First-principles data

With Boltzmann transport with scattering in proportion to the density of states (r2SCAN's bands fitted to HSE06's, with spin-orbit coupling), we obtain for BiCuTe2 (R3m) (temperature: 300, bands: hse06) a Seebeck coefficient without doping at 300 K, with scattering in proportion to the density of states of -107 μV/K. With Boltzmann transport with scattering in proportion to the density of states (r2SCAN's bands fitted to HSE06's, with spin-orbit coupling), we obtain for antiperovskite Ba3SnO (Pm-3m) a Seebeck coefficient without doping at 300 K, with scattering in proportion to the density of states of -5 μV/K, a Seebeck coefficient with 10²⁰ electrons per cm³ at 300 K, with scattering in proportion to the density of states of -31 μV/K and a Seebeck coefficient with 10²⁰ holes per cm³ at 300 K, with scattering in proportion to the density of states of 12 μV/K.